Simulation summary

ωB97X-D3(BJ) run on gas-phase ligand exchange between WO(CH3)3F and Al(CH3)3 to form WO(CH3)4 and Al(CH3)2F finished: TS entropy at 298 K and 1 bar relative to separated reactants (singlet pathway, step 2 of 2) = -188.6 J/(mol K), vibrational zero-point term in H(TS) − H(separated reactants) for elementary step 2 of 2 along the singlet route = 7.5 kJ mol⁻¹
ωB97X-D3(BJ) run on gas-phase oxidative addition NbCp(CO)3 + SiH2Cl2 → NbH(SiHCl2)Cp(CO)3 finished: TS entropy at 298 K and 1 bar relative to separated reactants (singlet pathway, step 2 of 2) = -190.3 J/(mol K), vibrational zero-point term in H(TS) − H(separated reactants) for elementary step 2 of 2 along the singlet route = 1.0 kJ mol⁻¹
ωB97X-D3(BJ) run on gas-phase conversion of RhCl(PF3)2 to Rh(SiCl3)(PF3)2 via silylation by SiHCl3 with release of HCl finished: TS entropy at 298 K and 1 bar relative to separated reactants (singlet pathway, step 1 of 2) = -179.0 J/(mol K), vibrational zero-point term in H(TS) − H(separated reactants) for elementary step 1 of 2 along the singlet route = -2.8 kJ mol⁻¹
ωB97X-D3(BJ) run on gas-phase ligand exchange between ScBr3 and SiF4 to form ScBr2F and SiBrF3 finished: transition-state entropy at 298 K and 1 bar relative to the separated reactants, singlet path = -160.0 J/(mol K), zero-point part of the transition-state enthalpy, singlet route, relative to infinitely separated reactants = 1.7 kJ mol⁻¹
ωB97X-D3(BJ) run on bimolecular oxidative-addition reaction between RhCl3(g) and N2H4(g) producing Rh(NH2)2Cl3(g) (remark: a ground state's spin is unsure; spin-contaminated) finished: TS entropy at 298 K and 1 bar relative to separated reactants (singlet pathway, step 2 of 2) = -176.7 J/(mol K), vibrational zero-point term in H(TS) − H(separated reactants) for elementary step 2 of 2 along the singlet route = -6.4 kJ mol⁻¹
ωB97X-D3(BJ) run on the gas-phase ligand exchange Ir(Me-amd)(CO)2 + SiH3N(CH3)2 → Ir(N(CH3)2)(CO)2 + SiH3N(C(CH3)(NCH3))(CH3), Me-amd: N,N'-dimethylacetamidinate finished: TS entropy at 298 K and 1 bar relative to separated reactants (singlet pathway, step 1 of 2) = -220.6 J/(mol K), vibrational zero-point term in H(TS) − H(separated reactants) for elementary step 1 of 2 along the singlet route = 8.6 kJ mol⁻¹
ωB97X-D3(BJ) run on gas-phase ligand exchange Rh(EtCp)(chd) + AlH3 → RhH(chd) + AlH2(EtCp), chd: 1,3-cyclohexadiene finished: TS entropy at 298 K and 1 bar relative to separated reactants (singlet pathway, step 1 of 2) = -158.9 J/(mol K), vibrational zero-point term in H(TS) − H(separated reactants) for elementary step 1 of 2 along the singlet route = 6.3 kJ mol⁻¹
ωB97X-D3(BJ) run on gas-phase reaction Ni(CH2CHCH2)Cp + SiCl(CH3)3 → NiCpCl + Si(CH2CHCH2)(CH3)3 finished: transition-state entropy at 298 K and 1 bar relative to the separated reactants, singlet path = -179.3 J/(mol K), zero-point part of the transition-state enthalpy, singlet route, relative to infinitely separated reactants = 4.0 kJ mol⁻¹
ωB97X-D3(BJ) run on the gas-phase reaction CoCp(CO)2 + Si(OCH3)(OSiH3)3 → Co(CH3O)(CO)2 + Si(OSiH3)3(cyclo[CHCHCHCHCH]), second reactant: a molecular model of a methoxy group; surface modeled: silica finished: triplet-path TS entropy, step 2 of 2, at 298 K and 1 bar with respect to infinitely separated reactants = -214.3 J/(mol K), zero-point energy contribution to the TS enthalpy, step 2 of 2, triplet path, relative to isolated reactants = -4.0 kJ mol⁻¹
ωB97X-D3(BJ) run on gas-phase formation of W(NH2)3Cl3 and HCl from W(NH2)2Cl4 and NH3 by protonolysis finished: TS entropy at 298 K and 1 bar relative to separated reactants (singlet pathway, step 2 of 2) = -141.0 J/(mol K), vibrational zero-point term in H(TS) − H(separated reactants) for elementary step 2 of 2 along the singlet route = -4.6 kJ mol⁻¹
ωB97X-D3(BJ) run on gas-phase silylation Cu(dmap)2 + SiHCl3 → Cu(SiCl3)(dmap) + Hdmap, Hdmap: 1-dimethylamino-2-propanol, dmap: 1-dimethylamino-2-propoxide finished: transition-state entropy at 298 K and 1 bar (relative to the separated reactants, doublet path, step 1 of 2) = -180.9 J/(mol K), zero-point contribution to the transition-state enthalpy (relative to the separated reactants, doublet path, step 1 of 2) = -3.2 kJ/mol
ωB97X-D3(BJ) run on the gas-phase ligand exchange Ir(CH2CHCHCH2)Cp + Al(CH3)3 → Ir(CH2CHCHCH2)(CH3) + Al(CH3)2Cp finished: TS entropy at 298 K and 1 bar relative to separated reactants (singlet pathway, step 2 of 2) = -200.7 J/(mol K), vibrational zero-point term in H(TS) − H(separated reactants) for elementary step 2 of 2 along the singlet route = 5.9 kJ mol⁻¹
ωB97X-D3(BJ) run on the gas-phase ligand exchange SiH(CH3)3 + SiCl(CH3)3 → SiHCl(CH3)2 + Si(CH3)4 finished: TS entropy at 298 K and 1 bar relative to separated reactants (singlet pathway, step 1 of 2) = -173.3 J/(mol K), vibrational zero-point term in H(TS) − H(separated reactants) for elementary step 1 of 2 along the singlet route = 3.5 kJ mol⁻¹